crystal; symmetry; case; method; remark; result; experiment
potassium calcium phosphide (KCaP); No. 216; -; r2SCANh; -; "calculated minimum vertical gap between the valence and conduction bands 2.45 eV; calculated density 1.98 g/cm3; E_hull (compound itself excluded from the hull) 186 meV per atom"; -
Pr-Mg-Bi compound Pr3MgBi5; No. 193; compare: mixture; LDA against the same mixture; -; LDA decomposition energy (compound minus competing-phase mixture) -2 meV per atom; -
copper dichloride; No. 9; -; DFT (r2SCAN); -; formation energy -0.71 eV per atom; CuCl2 (C2/m): formation enthalpy -220.1 kJ/mol (298 K)
lutetium vanadium molybdenum oxide (Lu2VMoO7); No. 74; -; r2SCAN+U; -; "calculated density 7.95 g/cm3; E_hull (compound itself excluded from the hull) 31 meV per atom; DOS at the Fermi level 0.02 per eV per atom"; -
iron nitride (Fe8N); No. 139; transition: Curie; r2SCAN linear response, Monte Carlo; -; TC from linear-response Jij 1697 K; Curie temperature 810 K
cesium beryllium fluoride (CsBeF3); No. 62; -; r2SCAN+rVV10; -; magnetic moment per atom 0.00 μ_B/atom; -
sodium lead tin oxide (Na2PbSnO4); No. 13; -; DFT (r2SCAN); -; formation energy -1.63 eV per atom; -
iron platinum phosphide (FePt5P); No. 123; -; DFT (r2SCAN); -; "calculated density 16.86 g/cm3; E_hull (compound itself excluded from the hull) -24 meV per atom; atomisation energy per atom 5.61 eV per atom; DOS at the Fermi level 0.27 per eV per atom"; -
CsCuHfTe3; Cmcm; -; DFT-PBE; -; volume 33.2 Å^3/atom; -
cesium aluminum telluride (CsAlTe2); No. 140; -; r2SCAN+rVV10; -; volume 36.5 Å^3/atom; -
cesium magnesium ferrocyanide; No. 225; -; r2SCAN+rVV10; -; "calculated density 3.02 g/cm3; E_hull (compound itself excluded from the hull) -13 meV per atom; atomisation energy per atom 5.64 eV per atom"; -
rubidium copper chloride (RbCu2Cl3); No. 63; -; r2SCAN+rVV10; -; volume 23.6 Å^3/atom; -
CuMg(CO3)2; No. 2; -; DFT (r2SCAN); -; formation energy -1.68 eV per atom; -
barium lead protactinium oxide (Ba2Pb2Pa2O11); No. 65; -; the learned potential PET-MAD, at its own relaxed structure and not DFT's; -; "MLIP-relaxed volume 16.88 Å^3/atom; MLFF-predicted E_form after MLFF relaxation -2.740 eV per atom; formation energy with respect to competing phases, with relaxations and energies from the same ML interatomic potential 73 meV per atom"; -
gadolinium palladium boride (GdPd7B2); No. 21; -; DFT (r2SCAN); -; "calculated density 10.35 g/cm3; E_hull (compound itself excluded from the hull) 106 meV per atom; atomisation energy per atom 4.91 eV per atom; DOS at the Fermi level 0.32 per eV per atom"; -
Cs3Lu2Br9; P-3m1; -; hybrid DFT (HSE06); -; calculated electronic band gap 5.09 eV; -
LiCu(CN)2; No. 157; -; DFT (r2SCAN); -; formation energy -0.04 eV per atom; -
silver bismuth gold selenide (AgBi2AuSe4); No. 15; -; r2SCAN+rVV10; -; volume 25.8 Å^3/atom; -
Th2GeSiF16; No. 6; -; r2SCAN+rVV10; -; volume 14.5 Å^3/atom; -
iron rhodium arsenide (FeRhAs); No. 62; -; DFT-PBE; -; "calculated density 9.50 g/cm3; atomisation energy per atom 4.75 eV per atom; DOS at the Fermi level 0.68 per eV per atom"; -
V4OF6; No. 123; -; r2SCAN+U; -; volume 12.4 Å^3/atom; -
anti-Ruddlesden-Popper Na4OI2; -; -; DFT-PBE; -; magnetic moment per atom 0.00 μ_B/atom; -
NaCe(CO3)2; No. 26; -; DFT (r2SCAN); the magnetic order is undecided; "maximum local moment m_max 0.96 μ_B; saturation magnetization 0.10 T; energy gain of the FM state over the most stable alternative spin configuration 0.0 meV per magnetic atom"; -
strontium cobalt oxide (Sr3Co2O6); No. 12; -; r2SCAN+U; -; "calculated density 5.29 g/cm3; E_hull (compound itself excluded from the hull) 26 meV per atom"; -
Rb2TiSb2S6; No. 147; -; r2SCAN+rVV10; -; volume 27.0 Å^3/atom; -
YCr2Si2C; No. 123; spin polarization neglected; DFT (r2SCAN); -; volume 13.5 Å^3/atom; -
magnesium beryllium aluminum carbide (MgBe2Al2C3); No. 164; -; DFT (r2SCAN); -; "calculated density 2.81 g/cm3; E_hull (compound itself excluded from the hull) 162 meV per atom; atomisation energy per atom 4.98 eV per atom; DOS at the Fermi level 0.08 per eV per atom"; -
K3PdP2I; No. 11; -; hybrid DFT (HSE06); -; calculated minimum vertical gap between the valence and conduction bands 1.95 eV; -
vanadium(II) selenide; No. 194; double counting: following, kelvin: 600; PBEsol+DMFT at 600 K; -; proportion of states on the magnetic ions at the poorer edge of the DMFT band gap, defined as 0 if the gap is absent or set by a broad band 85 %; -
Na5MgSiAs; No. 59; -; DFT-PBE; -; "calculated density 2.03 g/cm3; E_hull (compound itself excluded from the hull) 21 meV per atom; atomisation energy per atom 2.03 eV per atom; DOS at the Fermi level 0.00 per eV per atom"; -
Heusler Cu2TiIn; No. 225; -; DFT-PBE; -; calculated electronic band gap 0.00 eV; -
Gd6TeO12; No. 148; -; DFT (r2SCAN); -; calculated minimum vertical gap between the valence and conduction bands 3.42 eV; -